Calculated properties

| formula | case | functional | remark | result |
|---|---|---|---|---|
| β-Si3N4(0001) with 6.0 NH2 and 6.0 NH per nm² | C atom (in a molecule with no bond to the surface; bonded to 2 H, C and Si) of intact adsorbed (3-aminopropyl)triethoxysilane, coverage 0.67 per nm² | PBEsol ΔSCF on r2SCAN+rVV10 geometries | not checked against measurements | core-level C 1s binding-energy shift (relative to C bonded to 2 H, C and Si in gaseous APTES) -0.72 eV |
| SiO2 (nitrided) on SiC (4H polytype, polar planes) | C atom (bonded to 3 Si at 1.83 to 1.85 Å and 1 Al at 1.91 Å; bonded to the added Al; 4.0 Å into the 4H-SiC from the interface at the Si face (0001) of 4H-SiC) at Al on Si's site with added H (charge 0; 1.5 Å into the 4H-SiC from the interface at the Si face (0001) of 4H-SiC) in a stack | HSE06 ΔSCF | atoms' shifts narrowly missed their lab check; one small model of the interface | C 1s core-level shift relative to the same atom in the defect-free structure -0.51 eV |
| a-SiO2 with CH3 bonded to surface Si at 4.1 groups/nm² | C atom (in a molecule with no bond to the surface; bonded to H and 2 C; one of 5 alike) of intact adsorbed PhSH, 0.69 nm⁻² coverage | HSE06 ΔSCF on r2SCAN+rVV10 geometries | not checked against measurements; one small patch, and a learned potential made the glass | core-level C 1s binding-energy shift (relative to C bonded to H and 2 C in gaseous PhSH, a mean over 5 such atoms) -1.14 eV |
| pristine (-111) facet of m-ZrO2 | C atom (bonded to 2 O and C, and to O of the surface) of intact adsorbed EtCOOH, 0.75 nm⁻² coverage | r2SCAN ΔSCF on r2SCAN+rVV10 geometries | not checked against measurements; at best metastable, as a reacted form is lower; a bond of the surface opens | C 1s chemical shift relative to C bonded to 2 O and C in gas-phase EtCOOH -0.90 eV; initial-state part of the C 1s shift (relative to C bonded to 2 O and C in gaseous EtCOOH) 1.18 eV; final-state (screening) part of the C 1s shift (relative to C bonded to 2 O and C in gaseous EtCOOH) -2.08 eV |
| pristine (-111) facet of m-HfO2 | C atom (in C3H7O; bonded to H, O and 2 C) of the adsorbed product of the step Ti(OiPr)4 → Ti(OiPr)3* + OiPr*, 0.76 nm⁻² coverage | r2SCAN ΔSCF on r2SCAN+rVV10 geometries | not checked against measurements; the product may have lower forms | core-level C 1s binding-energy shift (relative to C bonded to H, O and 2 C in gaseous Ti(OiPr)4) -0.55 eV; initial-state part of the C 1s shift (relative to C bonded to H, O and 2 C in gaseous Ti(OiPr)4) 0.43 eV; final-state (screening) part of the C 1s shift (relative to C bonded to H, O and 2 C in gaseous Ti(OiPr)4) -0.98 eV |